H abstraction from adsorbed Cu(acac)2, giving Cu(CH$_3$C(O)CHC(CH$_2$)O)(acac)* and H*, on θ-CuAl$_2$(001) (Al termination) bearing a CH$_3$CH(CH$_2$)CH$_3$ precoverage of 1.6 nm⁻² (1.83 nm² cell, acac: acetylacetonate) was studied in harmonic transition-state theory on r2SCAN+rVV10//rev-vdW-DF2 (remark: the same calculation in rev-vdW-DF2 missed its lab check on clean surfaces' barriers; the surface itself rearranges; counts from the reactant's rearranged layer; may be too fast, as any rise to the separated fragments isn't counted), where its decadic logarithm of the reactive sticking coefficient at 300 °C in the absence of blocking by the layer equals 0.0.
the reaction Pt(CH3)2(CO)2* → Pt(CH3)(CO)2* + CH3* on Si-terminated PtSi(011) (axes b < a < c) precovered with 2.5 H per nm² (supercell area of 1.58 nm²) was studied in harmonic transition-state theory on r2SCAN+rVV10//rev-vdW-DF2 (remark: the same calculation in rev-vdW-DF2 missed its lab check on clean surfaces' barriers; may be too fast, as any rise to the separated fragments isn't counted), where its decadic logarithm of the reactive sticking coefficient at 300 °C in the absence of blocking by the layer equals 0.0.